crystal, case, functional, remark, water coverage [H2O per nm²]
(011) surface of non-polar orthorhombic (Pbcn) ZrO2, "with water at a chemical potential of -1.0 eV from a free molecule's energy at 0 K, lowest termination found", r2SCAN+rVV10, not checked against measurements; the Pbcn crystal isn't quite a minimum, 7.8
(010) surface of antipolar orthorhombic (Pbca) HfO2, "long axis a, with water at a chemical potential of -1.5 eV from a free molecule's energy at 0 K, lowest termination found", r2SCAN+rVV10, not checked against measurements, 4.0